Calculated properties

Within transition-state theory on ωB97M-V//r²SCAN+rVV10, HfCl4 adsorbed on a full inhibitor layer of phenol (bound by phenol + OH* → C6H5O* + H2O; 4.1 per nm²), less one molecule per cell, on amorphous SiO2 with 4.1 OH per 100 Å² of surface (1.45 nm² cell) (remark: not checked against measurements; one patch of a glass that a learned potential made; the slab has a lower form; with estimated vibrations) is found to have a Arrhenius activation energy of molecular desorption (250 °C) of 0.58 eV, a log10 of the rate constant of molecular desorption in s⁻¹ (150 °C) of 9.5, a log10 of the rate constant of molecular desorption in s⁻¹ (250 °C) of 10.9 and a log10 of the rate constant of molecular desorption in s⁻¹ (350 °C) of 11.8.
The reaction O-H* + HfCl4 → O-HfCl3* + HCl at a full inhibitor layer of butyl(dimethylamino)dimethylsilane (bound by SiMe2(nBu)(NMe2) + H* → SiC6H15* + C2H7N; 2.5 per nm²) on amorphous HfO2 with 6.7 OH per 100 Å² of surface (1.19 nm² cell, gas at 10 Pa) was studied in transition-state theory on HSE06-D3(BJ)//r²SCAN+rVV10 (remark: not checked against measurements; from a constrained structure, not a true saddle; one patch of a glass that a learned potential made; the top may be a constrained point on the way into the layer; with estimated vibrations), where its log10 of the rate constant of the reaction from the adsorbed state in s⁻¹ (250 °C) equals -1.7.